First-principles data

Formula	Case	Functional	Remark	Ideal coercive field from the steepest point of the switching energy profile, forward [MV/cm]	Intrinsic coercive field from max. dE/dP along the path, backward switching [MV/cm]
In-substituted wurtzite AlN (33.3% cation-site substitution)	(0001) film at +2% biaxial strain, one quasi-random Al32In16N48 cell, uniform polarization reversal through the layered hexagonal structure	r2SCAN+rVV10	this method missed its lab check; real films switch at far lower fields	32.1	32.6
Pca2₁ Hf0.5Zr0.5O2 with Ga on 12.5% and Ta on 12.5% of the cation sites	stress-free, one quasi-random Hf12Zr12Ga4Ta4O64 cell, uniform polarization reversal through the tetragonal structure	LDA	the same calculation in r2SCAN+rVV10 missed its lab check; the tetragonal structure is distorted; real films switch at far lower fields	7.8	12.9